Q: What does r2SCAN + SOC give for orthorhombic Na4Be(NH2)6 (Fdd2)?
A: The valence spin splitting is 0.00 meV and the conduction spin splitting is 0.00 meV.

Task: estimate the r²SCAN result for tetragonal YSbS (I4/mmm).
Answer: states at Fermi level with spin-orbit coupling 0.09 per eV per atom